First-principles data

DFT (PBEsol) predicts that In4P3As (11-20) (P3m1) (8.4 Å thick layer) has an EA of 3.9 eV. DFT (PBEsol) gives Ca substituting for Ba in BaGd2PdO5 (P4/mbm) (1 in 4) a net spin magnetisation per cell of 56 Bohr magnetons and a largest local spin magnetic moment μ_spin of 6.830 Bohr magnetons. DFT (PBEsol) predicts that Pt substituting for Ag (13-fold site) in BaMg2Ag4Zn (R-3m) (1 in 16) has a D(E) averaged from about 0.4 eV below to about 0.4 eV above EF of 0.424 states/eV per atom. HSE06 hybrid DFT predicts that a Ta atom occupying a Nb lattice site in Sr3Nb2O7 (I4/mmm) (substituted fraction x = 1/4) has a ΔE_sub of -0.2 eV. r2SCAN meta-GGA gives Zr3W3N4 (100) (C2) (3.9 Å thick layer) an E_vac − EF of 3.2 eV. PET-OMAD-S (machine-learned potential) gives Hf substituting for Ca in CaTiNbIr2 (I-4m2) (1 in 5) a ΔE_sub of 0.8 eV. DFT (PBEsol) predicts that CoNiGeSi (110) (Pmm2) (4.4 Å thick layer) has a mean nearest-neighbour distance of 2.327 Å, a distance between the top and bottom atomic planes of the slab of 2.656 Å and a shortest nearest-neighbor distance of 2.297 Å. DFT (PBEsol) predicts that HfPtNiIn (F-43m) has a bulk modulus B0 of 176 GPa. HSE06 hybrid DFT predicts that a Hf atom occupying a Zr lattice site (site 1 of 4) in Zr5Ti3N8 (Cmm2) (substituted fraction x = 1/10) has a ΔE_sub of 0.0 eV. DFT (PBEsol) predicts that the (010) surface of Ti2IrSi2 (C2/m) (3.9 Å film) has a D(E) averaged from about 0.2 eV below to about 0.2 eV above EF of 1.080 states/eV per atom. r2SCAN-L predicts that CrCo (001) (Pmma) (4.3 Å thick layer) (remark: doubtful: it includes the strain energy of another functional's geometry) has a γ_surf of 3.0 J m⁻². DFT (PBEsol) gives CoPdSn2 (P-3m1) a D(E) averaged from about 0.2 eV below to about 0.2 eV above EF of 0.571 states/eV per atom and a Fermi-surface average of vF of 6.218 10⁵ m/s.